Calculated properties

V_O in a-In-Ga-O (In:Ga = 1:1), N = 180 atoms, sample 7, EF − E_CBM = 0, with respect to ½O2 by DFT-HSE06 (remark: a learned potential made the glass; not checked against measurements; corrected for the glass's own relaxation) → sum of the lowest formation energy and the long-range migration barrier, charge +2 3.31 eV
the gas-phase reaction TaCl4(NHMe) → TaCl4 + NHMe by ωB97M-V//PBE0-D3(BJ) (remark: not checked against measurements) → bond dissociation enthalpy, ΔH_298 319.1 kJ/mol, G(products) − G(reactants) at 298 K and 1 bar 268 kJ/mol, G(products) − G(reactants) at 500 K and 1 bar 232 kJ/mol, G(products) − G(reactants) at 700 K and 1 bar 197 kJ/mol